First-principles data

## LaAgAu4 in #216
r2SCAN results
ε″ (interband, 0.5 eV): 104
ε″ (interband, 0.75 eV): 54
ε″ (interband, 1 eV): 21
ε″ (interband, 1.25 eV): 22
ε″ (interband, 1.5 eV): 22
ε″ (interband, 2 eV): 15